First-principles data

Within r2SCANh, V8RhY7O32 [I-4, no. 82] is found to have a density of 4.92 g/cm³ and an energy above competing phases of 74 meV/atom.